Calculated properties

formula, case, functional, QTAIM charge of the reacting Cu atom at the transition state [e], QTAIM charge of the reacting Si atom at the transition state [e], QTAIM charge of the reacting Cl atom at the transition state [e]
bare Cu(111) surface, "reaction Si2Cl6 → Si(SiCl3)Cl2* + Cl*, 0.88 nm² cell", r²SCAN+rVV10, -0.10, 1.95, -0.72